RPBE run on AuCuFe2As2 in P-4m2 finished: density of states within about 0.2 eV of the Fermi energy = 0.918 states/eV per atom, near-EF spin polarization = -53.75 %, maximum spin magnetic moment on a single atom = 2.545 μ_B
MACE-MPA-0 (machine-learned potential) run on La3Sn in Pm-3m finished: longitudinal sound speed in the polycrystalline material = 3.180 km/s, shear sound speed (polycrystalline) = 1.840 km/s, ΘD (elastic) = 191.3 K
SevenNet-l3i5 (machine-learned potential) run on CaHfO2S in P4/mmm finished: frequency of the lowest Γ-point optical mode (negative values denote imaginary frequencies) = -200.4 cm^-1
r2SCAN meta-GGA run on NbWMoSi6 in Fmm2, -1.2% isotropic strain within the (001) plane finished: density of states within about 0.2 eV of the Fermi energy = 0.261 states/eV per atom, strain energy per atom = 7.332 meV atom⁻¹, average in-plane stress (tensile positive) = -7.196 GPa